Calculated properties

formula	symmetry	case	method	remark	surface energy per unit area [J m⁻²]
(110)-oriented tetragonal RuPt surface	P4/nmm	3.8 Å thick film	WC	doubtful: it includes the strain energy of another functional's geometry	2.9